Computed values

PBEsol predicts that Pt12GaPbAl2 in I4/mmm has a formation energy per atom of -0.48 eV per atom.
r2SCAN predicts that Ag6BaGa8Pd2Sr3 in Fmm2, No. 42 has a mean density of states in a window of roughly ±0.4 eV centred on EF of 0.488 states/eV per atom.